DFT results

Crystal  Symmetry  Theory  Remark  Result
ordered AlAs0.2Sb0.8  I-4m2  r2SCAN  -  harmonic mean of the directional hole effective masses 0.217 mₑ
VNO2F6  Cmmm  optPBE-vdW  doubtful  harmonic mean of the directional hole effective masses 5.954 mₑ
Li2HgS2  I4/mmm  r2SCAN  -  harmonic mean of the directional hole effective masses 0.749 mₑ
Ag2Al2SO3  Pc  LDA  doubtful  harmonic mean of the directional hole effective masses 2.152 mₑ
MgGa2SnN4  I-42m  mTASK  -  harmonic mean of the directional hole effective masses 0.423 mₑ
KBrCl2  R-3m  PBEsol  doubtful  harmonic mean of the directional hole effective masses 2.284 mₑ
ordered Hg0.5Zn0.5Se0.25S0.75  C2  PBEsol  -  harmonic mean of the directional hole effective masses 0.134 mₑ; GH 23.09 GPa; VRH-averaged elastic modulus E 62.04 GPa; max. Γ phonon freq. (computed cell) 312.3 cm-1; HgZnS2–HgZnSe2 mixing energy (I-42d endmembers as reference) 3.520 meV/atom; Poisson's ratio νH in the Hill approximation 0.343
BaSrAlTaO6  F-43m  LDA  doubtful  harmonic mean of the directional hole effective masses 1.121 mₑ
ordered Mg0.5Cd0.5Se0.25Te0.75  Fmm2  PBEsol  -  harmonic mean of the directional hole effective masses 0.302 mₑ; GH 13.26 GPa; VRH-averaged elastic modulus E 35.92 GPa; Poisson's ratio νH in the Hill approximation 0.355; vL (polycrystal) 3.514 km s⁻¹
ordered Mg0.375Cd0.125Zn0.5S  P3m1  r2SCAN  -  harmonic mean of the directional hole effective masses 0.669 mₑ
KGaGeSeS3  P1  HSE06  -  harmonic mean of the directional hole effective masses 2.067 mₑ; GH 13.18 GPa; VRH-averaged elastic modulus E 33.30 GPa; max. Γ phonon freq. (computed cell) 393.6 cm-1; KGaGeS4–KGaGeSe4 mixing energy (I-4 endmembers as reference) 2.849 meV/atom; Poisson's ratio νH in the Hill approximation 0.264
Rb2YGaBr6  R-3  PBEsol  doubtful  harmonic mean of the directional hole effective masses 0.744 mₑ
CaMnS2O8  C2/m  PBEsol  doubtful  harmonic mean of the directional hole effective masses 3.603 mₑ
BeInAlSeS3  P1  mBEEF  doubtful  harmonic mean of the directional hole effective masses 1.896 mₑ
CaSiF6  Fm-3m  HSE06  doubtful  harmonic mean of the directional hole effective masses 4.766 mₑ
LaSeF  P-6m2  r2SCAN  -  harmonic mean of the directional hole effective masses 0.570 mₑ; GH 43.14 GPa; VRH-averaged elastic modulus E 110.9 GPa; c11 168.8 GPa; c12 88.47 GPa
MgYNS  P4/mmm  WC  -  harmonic mean of the directional hole effective masses 0.334 mₑ
Li4CaSb2  R-3m  PBEsol  -  harmonic mean of the directional hole effective masses 0.266 mₑ; GH 28.04 GPa; VRH-averaged elastic modulus E 65.78 GPa; c11 83.43 GPa; c12 13.74 GPa
Mg2Cd3S3Se2  R3m  PBEsol  -  harmonic mean of the directional hole effective masses 0.343 mₑ; GH 16.57 GPa; VRH-averaged elastic modulus E 45.18 GPa; c11 82.41 GPa; c12 43.69 GPa
BaSrY4O8  F-43m  LAK  -  harmonic mean of the directional hole effective masses 1.667 mₑ
LiScAuAl  F-43m  LDA  -  harmonic mean of the directional hole effective masses 0.442 mₑ; GH 66.16 GPa; VRH-averaged elastic modulus E 164.7 GPa; c11 158.8 GPa; c12 82.06 GPa
Cd5Hg2S6Se  Imm2  r2SCAN  -  harmonic mean of the directional hole effective masses 0.329 mₑ
ordered Cs2Mo0.5W0.5O2S2  C2  LDA  doubtful: it relaxed to a cell whose proportions differ from the given one's by over 8%  harmonic mean of the directional hole effective masses 1.311 mₑ
AgZnAsO4  I-4  HLE16  doubtful  harmonic mean of the directional hole effective masses 2.423 mₑ